Calculated properties

According to r2SCAN on HSE06 geometries, Ba on Hf's site next to S on O's site in monoclinic HfO2 (P21/c) (charge -1, spin 1/2, on the O site with 3 Hf at a mean 2.08 Å, about C1 symmetry, nucleus: Hf with 6 O at 2.00 to 2.22 Å and 1 S at 2.51 Å, 2.51 Å from the atom with the most spin) (remark: this charge is never the stable one; the isotropic part lacks core polarization) has an isotropic ¹⁷⁷Hf hyperfine coupling a of -12.1 MHz and an axial ¹⁷⁷Hf hyperfine coupling b (A∥ = a + 2b) of 0.81 MHz.